Computed values

Within PBEsol on HSE06 geometries, a defect pair of a vacancy on the oxygen sublattice and a nitrogen dopant on an oxygen site in polar orthorhombic hafnia (Pca2₁, no. 29) (charge 0, spin 1/2, on the O site with 3 Hf at a mean 2.10 Å and the O site with 4 Hf at a mean 2.18 Å, about C1 symmetry, nucleus: Hf with 5 O at 2.03 to 2.24 Å and 1 N at 2.07 Å, 3.94 Å from the atom with the most spin) (remark: hardly checked against measurements for such a metal; the electron may be partly the host's own; the orbital term is left out, and may be large; the isotropic part lacks core polarization) is found to have a ¹⁷⁷Hf Fermi contact hyperfine interaction of 37.5 MHz and a dipolar ¹⁷⁷Hf hyperfine coupling constant T (A∥ = a_iso + 2T) of 6.05 MHz.